- AuIn2Te (space group Pmn21): r²SCAN+rVV10 5d-projected local density of states at the Fermi level per eV per gold atom 0.054, 5s-projected local density of states at the Fermi level per eV per indium atom 0.10, 5p-projected local density of states at the Fermi level per eV per indium atom 0.13, 5s-projected local density of states at the Fermi level per eV per tellurium atom 0.019, 5p-projected local density of states at the Fermi level per eV per tellurium atom 0.12
- SrAgAsO4 (space group Cmcm): r2SCAN shear modulus of elasticity 25.3 GPa, tensile modulus 69.0 GPa, Poisson ratio (ν) 0.37, mass density 5.22 g/cm3, incompressibility K 85.2 GPa, universal anisotropy factor A_U 1.7